First-principles data

* Ni₂Po₂F in R3̄m: DFT-r2SCAN calculated density 9.91 g/cm^3, formation energy ΔEcp relative to the most competing phases 208 meV atom⁻¹, E_coh 3.42 eV/atom, density of states at the Fermi level 0.43 per eV per atom
* SnICl in Pnma: r2SCAN+rVV10 calculated density 4.93 g/cm^3, formation energy ΔEcp relative to the most competing phases -18 meV atom⁻¹, E_coh 2.97 eV/atom
* Cs₂I₅Br in R3m: r2SCAN+rVV10 calculated density 4.64 g/cm^3, formation energy ΔEcp relative to the most competing phases 30 meV atom⁻¹, E_coh 2.26 eV/atom
* LiMgIrH₆ in F4̄3m: DFT-r2SCAN calculated density 5.31 g/cm^3, formation energy ΔEcp relative to the most competing phases -34 meV atom⁻¹, E_coh 3.20 eV/atom